First-principles data

compound & space group & method & mean atomic volume [A^3/atom] \\
\hline
Br$_3$ClCs$_2$Ge & No. 71 & HSE06 & 38.3 \\